Calculated properties

compound  system  method  remark  result
(2×1) Ge(100) with one chlorine atom chemisorbed on each atom of the surface dimers  etch step (*Ge)2(*GeCl)GeCl + HF(g) → (*Ge)2(*GeCl)GeF + HCl(g) (HF replacing Cl), simulation box with 1.28 nm² in-plane area  r2SCAN+rVV10  not checked against measurements  adsorption energy ΔE_ads of the unreacted species (more negative = more strongly bound) -0.36 eV; energy of the separated products relative to the separated reactants 0.36 eV; energy change on forming the adsorbed products from the separated reactants 0.17 eV; desorption energy of the gas-phase product 0.19 eV
GaAs(110) (clean surface)  etch step HF(g) → F (on 1 Ga) + H (on 1 As) (HF splitting its H-F bond, starting over Ga and As), simulation box with 1.35 nm² in-plane area  RPBE//r2SCAN+rVV10  not checked against measurements  adsorption energy ΔE_ads of the unreacted species (more negative = more strongly bound) -0.22 eV; product energy relative to the separated reactants -0.31 eV; energy of the same dissociation (from the separated reactants to its lowest product found, which may be bonded otherwise than in the equation) -0.51 eV
β-Si₃N₄(0001) with a mixed termination of 6.0 NH and 6.0 Cl per nm²  etch step (*N)2(*NH)SiCl + H2O(g) → (*N)2(*NH)Si(OH) + HCl(g) (H2O replacing Cl), simulation box with 1.50 nm² in-plane area  r2SCAN+rVV10  not checked against measurements  adsorption energy ΔE_ads of the unreacted species (more negative = more strongly bound) -0.17 eV; energy of the separated products relative to the separated reactants -0.24 eV; energy change on forming the adsorbed products from the separated reactants -0.55 eV; desorption energy of the gas-phase product 0.31 eV
α-cristobalite SiO₂ cut along the (101) plane and hydroxylated to 4.9 Q³ Si–OH groups per nm²  etch step (*O)SiF3 + NH3(g) → *OH + SiF3(NH2)(g) (NH3 breaking the last Si-O back bond; once the site has reacted with 2 HF), simulation box with 1.63 nm² in-plane area  r2SCAN+rVV10  not checked against measurements  adsorption energy ΔE_ads of the unreacted species (more negative = more strongly bound) -0.97 eV; energy of the separated products relative to the separated reactants 0.66 eV; energy of the separated products relative to the separated reactants for the best site found 0.58 eV; energy change on forming the adsorbed products from the separated reactants -0.10 eV; desorption energy of the gas-phase product 0.76 eV